Computed values

Calculations on the (11-20) surface of ordered Sr0.375Ca0.625 (#166) (slab thickness = 4.0 Å) with DFT-r2SCAN yield a mean NN distance of 3.889 Å, a distance between the top and bottom atomic planes of the slab of 2.806 Å and a shortest interatomic distance of 3.703 Å.
Calculations on the neutral Pt vacancy (V_Pt) (next to 8 Pt and 4 W) in WPt6Ni (#123) (32 atoms per supercell) with DFT-PBEsol yield a density of states within about 0.4 eV of the Fermi energy of 1.087 states/eV per atom, a spin polarization ratio near the Fermi energy of -8.01 % and a largest local magnetic moment (spin contribution) of 0.235 Bohr magnetons.
Calculations on a neutral Sc vacancy in Mg4ScZn5 (P4/mmm) (40-atom cell) with DFT-r2SCAN yield a density of states within about 0.4 eV of the Fermi energy of 0.343 states/eV per atom.
Calculations on RbO8 (#12) with DFT-r2SCAN (remark: doubtful: it includes the strain energy of another functional's geometry) yield a formation energy per atom of -0.2 eV/atom.
Calculations on ordered Hf0.25Ti1.75ZnN (#39) (long dopant–dopant distance) with r2SCAN+SOC (remark: doubtful: it includes the strain energy of another functional's geometry) yield a pair interaction energy (negative = attractive) of 0.001 eV.
With DFT-r2SCAN, we obtain for a neutral Sc-on-Hf antisite (Sc_Hf) in ScHf2B6 (#162) (27-atom supercell, referenced to the pure elements) an energy of formation of 0.7 eV.
Calculations on the (11-20) surface of MgPbSnSe3 (#156) (slab thickness = 6.2 Å) with DFT (LDA) yield a calculated smallest direct gap of 0.580 eV.
Calculations on the (100) surface of CaMgGe (P4/nmm) (13.1 Å film) with HSE12s yield a conduction band minimum below the vacuum level of 3.0 eV.
Calculations on ordered Mg0.5Cd0.5SnF6 (#139) with PET-MAD-S 1.6+D3(BJ) (machine-learned potential) yield a Voigt–Reuss–Hill shear modulus of 19.01 GPa, an isotropic Young's modulus in the Voigt–Reuss–Hill (VRH) scheme of 50.86 GPa, a largest normal-mode wavenumber at the simulation cell's Brillouin-zone center of 706.8 cm⁻¹ and a ν_VRH of 0.337.
With DFT (LDA), we obtain for the (100) surface of LaCuAlSi2 (#119) (slab thickness = 8.1 Å) (remark: doubtful) a density of states within about 0.2 eV of the Fermi energy of 0.356 states/eV per atom.
With DFT-PBEsol, we obtain for the (010) surface of La2ScTiO6 (#14) (slab thickness = 5.7 Å) an E_surf of 1.1 J m-2.
Calculations on the neutral Pt vacancy (V_Pt) (site 2 of 3) in HfPt3S3Se5 (#8) (24 atoms per supercell) with rVV10 (remark: doubtful: it relaxed to a cell whose proportions differ from the given one's by over 8%) yield a density of states within about 0.4 eV of the Fermi energy of 0.306 states/eV per atom.
Calculations on LaY5Ni4Au4 (#1) with DFT-PBEsol yield a cell volume per atom of 21 Å³ per atom.
With DFT-PBEsol, we obtain for P substituting for Ge (next to 2 Ge and 2 Si) in Sn2SiGe3 (Pmm2) (1 in 12) a density of states within about 0.4 eV of the Fermi energy of 0.206 states/eV per atom.
With DFT-PBEsol, we obtain for Ga on the Al site (Ga_Al) (site 2 of 4) in ScHf3Al8 (#8) (1 of 24 replaced) an energy of substitution of -0.1 eV.
With DFT-PBEsol, we obtain for Ag4Ta3NbO12 (Im-3m) a cell volume per atom of 12 Å³ per atom.
Calculations on a free-standing 2D crystal of NbO2I (#62) (1L) with r2SCAN+D3(BJ) yield an ionization potential of 5.9 eV.
Calculations on the (110) surface of RhSn4 (#68) (slab thickness = 5.5 Å) with MS-PBEl (remark: doubtful: it includes the strain energy of another functional's geometry) yield an E_surf of 0.5 J m-2.
Calculations on Cd4OSe3 (#31) with WC (remark: doubtful: it includes the strain energy of another functional's geometry) yield a formation energy per atom of -0.7 eV/atom.
With DFT-PBEsol, we obtain for a (100) surface slab of Lu2Ni2In (with a thickness of about 7 Å) a vacuum work function of 3.4 eV.
Calculations on ordered In0.6Al0.4P0.6Sb0.4 (#8) with PET-MAD-S 1.6 (machine-learned potential) yield a θ_D from elastic constants of 285.9 K.
With DFT-HSE06, we obtain for ordered Cs0.75Rb0.25BrF (#38) a volumetric mass density of 3.948 g/cm3, a mean NN distance of 2.587 Å, a lattice parameter along the a axis of 6.075 Å, a b-axis length of 6.072 Å, a c-axis lattice parameter of 20.07 Å and an average distance d_avg from Rb to the 5 nearest atoms of 2.977 Å.
Calculations on Bi2Se3O10 (#15) with DD-RSH-CAM yield a calculated width of the largest electronic gap close to E_F of 6.100 eV and a calculated ε(lowest unoccupied) − ε(highest occupied) of 6.100 eV.
Calculations on the (001) surface of MnAu2Sn6 (#71) (slab thickness = 7.1 Å) with DFT-PBEsol yield an E_surf of 0.6 J m-2.
With DFT-r2SCAN, we obtain for the neutral Pb vacancy (V_Pb) in K2PbZrTe4 (#10) (32 atoms per supercell) a mean outward relaxation of the nearest neighbours around the defect of -0.024 Å and a maximum atomic displacement in the host lattice of 0.110 Å.
With r2SCAN+rVV10, we obtain for a neutral Ga-on-La antisite in La2Ni3GaGe4 (P-4m2) (30-atom cell) a density of states within about 0.4 eV of the Fermi energy of 0.419 states/eV per atom.
Calculations on La substituting for U in UNi2Ge2 (I4/mmm) (1 in 6) with DFT-PBEsol yield a lattice parameter along the a axis of 4.047 Å, a c-axis lattice parameter of 9.540 Å, a ⟨d_NN⟩ (dopant site, 16-fold coordination) of 3.162 Å and a per-atom volume change ΔV/V_0 of 1.524 %.
With EV93, we obtain for the (10-10) surface of BaRh2Sb (#166) (slab thickness = 3.9 Å) (remark: doubtful: the average over energy may be far from the value at the Fermi level itself, and can even change the other way) a density of states within about 0.2 eV of the Fermi energy of 0.544 states/eV per atom.
With BEEF-vdW, we obtain for Se on the P site (Se_P) (site 2 of 4) in ordered In0.8Ga0.2P0.8Sb0.2 (#8) (1 of 12 replaced) a calculated ε(lowest unoccupied) − ε(highest occupied) of 0.000 eV.
With DFT-PBEsol, we obtain for the neutral Ag self-interstitial (Ag_i) in Ca2AgTeO6 (#1) (30-atom supercell, referenced to the pure elements) an energy of formation of 0.8 eV.
Calculations on TaMo4S10 (#8) with HSE06+D3(BJ) yield a calculated band-gap energy of 0.0 eV.
Calculations on the (100) surface of Pd5In2Ge (#55) (slab thickness = 5.6 Å) with v2-sregTM yield a density of states within about 0.2 eV of the Fermi energy of 0.433 states/eV per atom.